Q: What does LDA give for rhombohedral Sn1 Sr1 Te2 (space group R-3m)?
A: The formation energy is -1.03 eV per atom.

Q: What does AM05 give for tetragonal Ba2 Pd1 (space group I4/mmm)?
A: The formation energy is -0.30 eV per atom.

Task: estimate the PBEsol result for monoclinic Ag1 Pb2 S4 Y1 (space group P2/m).
Answer: formation energy -0.91 eV per atom

Q: What does HSE06 give for trigonal C4 Mo1 Si3 (space group P3m1) (remark: doubtful: it includes the strain energy of another functional's geometry)?
A: The formation energy is 0.02 eV per atom.

Q: What does PBEsol give for V2Ru3Zn (space group P4/mmm)?
A: The formation energy is -0.29 eV per atom.

Q: What does PBEsol+SOC give for cubic P1 Rh1 Zr1 (space group F-43m)?
A: The formation energy is -1.08 eV per atom.

Q: What does rSCAN give for orthorhombic Hf2 Si6 W1 (space group C222)?
A: The formation energy is -0.39 eV per atom.

Task: estimate the WC result for hexagonal Pt2 Sc1 Zn3 (space group P6/mmm) (remark: doubtful: it includes the strain energy of another functional's geometry).
Answer: formation energy -0.66 eV per atom

Task: estimate the LDA result for tetragonal La1 Mg2 Si2 (space group P4/mmm).
Answer: formation energy -0.51 eV per atom

Task: estimate the MACE-MPA-0 (machine-learned potential) result for rhombohedral C2 O6 Sr1 Zn1 (space group R-3).
Answer: formation energy -2.01 eV per atom

Q: What does AM05 give for tetragonal In1 Lu1 Sc1 (space group P4/nmm) (remark: doubtful: it includes the strain energy of another functional's geometry)?
A: The formation energy is -0.29 eV per atom.

Q: What does r2SCAN give for orthorhombic C3 Si2 Sn3 (space group Fmm2)?
A: The formation energy is 0.62 eV per atom.